With rev-vdW-DF2, we obtain for 1T-TiTe2 (space group P-3m1) (+1.5% uniaxial strain along [1-100]) an electronic density of states near the Fermi level (within about 0.2 eV) of 0.506 states/eV per atom, a Fermi-surface average of v_F of 3.984 10⁵ m/s, an E_strained − E_unstrained of 1.224 meV/atom and a uniaxial stress σ (positive in tension) of 1.018 GPa.